Crystal & System & Theory & Remark & Result \\
\hline
HfF$_4$(100) & ligand transfer F* + Hhfac → hfac* + HF, which hands hfac to a top Hf atom (originally bonded to 6 F), cell area 1.52 nm² & ωB97M-V//r2SCAN+rVV10 & not checked against measurements & reactant adsorption energy before reaction (negative means binding) -1.55 eV; reaction energy at infinite separation of both reactants and products -0.81 eV; reaction energy before product desorption, relative to the separated reactants -1.37 eV; E$_{des}$ of the gaseous product 0.56 eV \\
O-covered Ir(111) (0.25 ML, fcc sites, 2×2) & Si atom (in C3H9Si; bonded to 3 C, and to O of the surface) of reacted SiMe3Cl (split into C3H9Si (on O) and Cl (on Ir)), θ = 0.98 nm⁻² & r2SCAN on r2SCAN+rVV10 geometries & other products may be lower & Si Bader charge (ground state) 2.87 e; final-state Bader charge of Si, including the core-hole charge 2.16 e; adsorbate's uptake of Bader electrons in response to core ionisation (overstates the charge transfer) 0.46 \\
the reaction MoH2* + H* → MoH* + H2* on Si-terminated Mo3Si(110) & - & RPBE//rev-vdW-DF2 & - & activation energy relative to the separately adsorbed reactants 0.22 eV \\
the gas-phase reaction CH3CH2OH → CH2OH + CH3 & - & a collision-limit estimate on ωB97M(2)//PBE0-D3(BJ) with Lindemann falloff & not checked against measurements & log10(k$_{max}$ / s⁻¹) at 300 °C in 100 Pa N$_2$, with k$_{max}$ an upper bound on the rate constant -15.2 \\
wurtzite-structure Al$_{0.83}$Sc$_{0.17}$N with 8.33% of its cation sites occupied by Ga & stress-free, Al$_{36}$Sc$_8$Ga$_4$N$_{48}$ SQS supercell, one configuration, monodomain & GGA-PBEsol & not checked against measurements & stiffness tensor element c$_{11}$ 326 GPa; stiffness tensor element c$_{12}$ 142 GPa; stiffness tensor element c$_{13}$ 122 GPa; stiffness tensor element c$_{33}$ 268 GPa; stiffness tensor element c$_{44}$ 98 GPa \\
diffusion of the B interstitial or interstitialcy along the Σ19 (331)[1-10] symmetric tilt grain boundary in diamond-cubic Si & in the 0 charge state & r²SCAN & not checked against measurements & E$_m$ along [1-10] 1.04 eV; E$_m$ along [11-6] 1.33 eV; lowest-direction migration energy relative to bulk 0.77 eV; migration barrier in the easiest direction minus the bulk's, plus the segregation energy -0.25 eV \\
scission of chemisorbed SiCl$_2$F into adsorbed SiCl$_2$ and adsorbed F on CsCl-type RuSi(110) with Ru/Si termination & - & RPBE//rev-vdW-DF2 & not checked against measurements & ΔE of reaction with adsorbates at infinite separation 0.58 eV \\
gaseous SiCl3(OPh) & name: trichloro(phenoxy)silane & ωB97M-V without VV10//ωB97X-D3(BJ) & not checked against measurements & mean static electronic polarizability ⟨α⟩ 19.9 Å3 \\
gaseous RhMe & name: methylrhodium & ωB97M-V without VV10//ωB97X-D3(BJ) & a ground state's spin is unsure & permanent dipole moment 2.03 D \\
regular Al-Sn bond near the interface of amorphous Al2O3 on SnO(001) & 0.7 Å into the SnO from interface 1, total charge 0, reaction: Al-Sn + H2 → Al-H + H-Sn & r2SCAN+rVV10 + harmonic transition-state theory & one path at one site in one model; only H's modes are counted; no tunnelling; not checked against measurements & H/D KIE for the reverse step at 125 °C 2.0; H/D KIE for the reverse step at 400 °C 1.7 \\
unsupported 6-cation-layer Hf$_{0.5}$Zr$_{0.5}$O$_2$ (001) slab cleaved from the monoclinic P21/c phase & 3 H$_2$O adsorbed on each side of the slab per 27 Å² cell, alternating Hf and Zr cation planes & HSE06 on r2SCAN+rVV10 geometries & not checked against measurements & excess energy over the bulk monoclinic (P21/c) polymorph and free H$_2$O molecules at 0 K -65.4 meV per cation; parent bulk phase energy with the monoclinic (P21/c) bulk set to zero 0.1 meV per cation \\
bare Pt(111) & reaction HfCpCl3 → Hf(C5H5)Cl2* + Cl* (HfCpCl3 = trichloro(cyclopentadienyl)hafnium), 1.07 nm² cell, gas at 10 Pa & transition-state theory on optB88-vdW//r2SCAN+rVV10 & r2SCAN+rVV10 missed its lab check on sticking probabilities; its electronic state is in doubt; the product can fall back, so it assumes a further step that takes 1 s & log10 of the net rate per site in s⁻¹ at 150 °C, ignoring competing reactions 1.5; log10 of the net rate per site in s⁻¹ at 250 °C, ignoring competing reactions 0.4; log10 of the net rate per site in s⁻¹ at 350 °C, ignoring competing reactions -1.8; log10 of the net rate per site in s⁻¹ at 450 °C, ignoring competing reactions -3.5 \\